{"compound": "SnAl2La5", "space_group": "I4/mcm, No. 140", "system": "neutral La-site vacancy (VLa) (14-fold site), 32-atom supercell, elemental reference states", "method": "BEEF-vdW", "remark": "doubtful: it includes the strain energy of another functional's geometry", "formation energy [eV]": 1.98}
{"compound": "AgAu2Pd5", "space_group": "Pbam, No. 55", "system": "neutral Ag antisite on the Au site (AgAu), 32-atom supercell, elemental reference states", "method": "r²SCAN+SOC", "remark": "doubtful: it includes the strain energy of another functional's geometry", "formation energy [eV]": 0.13}
{"compound": "MoWSe2Te2", "space_group": "Pmm2, No. 25", "system": "neutral Te-site vacancy (VTe) (next to 3 Mo), 24-atom supercell, elemental reference states", "method": "r²SCAN+rVV10", "formation energy [eV]": 2.94}
{"compound": "NiCsBr3", "space_group": "P6_3/mmc, No. 194", "system": "neutral H interstitial (H(i)), 30-atom supercell, elemental reference states", "method": "LDA", "remark": "doubtful: it includes the strain energy of another functional's geometry", "formation energy [eV]": 0.11}
{"compound": "GaFeMnCr", "space_group": "F-43m, No. 216", "system": "neutral Cr antisite on the Mn site (CrMn), 32-atom supercell, elemental reference states", "method": "PET-OMat-S (machine-learned potential)", "formation energy [eV]": 0.43}
{"compound": "In2TiO5", "space_group": "Cmcm", "system": "neutral Ti interstitial, 32-atom cell, from the pure elements", "method": "LDA", "remark": "doubtful: it includes the strain energy of another functional's geometry", "formation energy [eV]": -0.83}
{"compound": "GaAl3N4", "space_group": "Cc", "system": "neutral N vacancy (site 4 of 4), 32-atom cell, from the pure elements", "method": "r2SCAN", "formation energy [eV]": 5.52}
{"compound": "Sr3Fe2SnO9", "space_group": "P-3", "system": "neutral Sr vacancy (site 2 of 2), 45-atom cell, from the pure elements", "method": "r2SCAN", "formation energy [eV]": 8.72}